Task: estimate the TM result for CdZnTe2 (R3m).
Answer: volume 31.0 Å^3/atom

Q: What does WC give for AlF6Rb2 (P-3m1)?
A: The volume is 15.1 Å^3/atom.